Computed values

formula & case & functional & remark & ¹³C hyperfine A-tensor eigenvalue closest to zero [MHz] & middle principal component of the carbon-13 HFC tensor (ordered by magnitude) [MHz] & A(¹³C) principal value (largest in magnitude) [MHz] & part of the ¹³C hyperfine constant a_iso due to core-electron spin polarization [MHz] \\
\hline
4H-SiC & P-O pair (P_Si–O_i), 4H polytype, charge 0, spin 1/2, on the hexagonal site of Si, about Cs symmetry, nucleus: C with 4 Si at 1.88 to 1.90 Å, 3.52 Å from the atom with the most spin, mean of 2 alike & HSE06 hybrid DFT & this charge is never the stable one & 19.2 & 19.4 & 20.1 & 0.46 \\